First-principles data

[SCAN+rVV10] Ca2AsH (P-3m1, trigonal): computed band gap = 0.7 eV